DFT results

ZnS (P3m1), holes / r2SCAN + spin-orbit coupling / Seebeck coefficient at 300 K (doping 1e+18 per cm³) 559 μV/K / Seebeck coefficient at 300 K (doping 1e+19 per cm³) 364 μV/K / Seebeck coefficient at 300 K (doping 1e+20 per cm³) 188 μV/K / Seebeck coefficient at 300 K (doping 1e+21 per cm³) 63 μV/K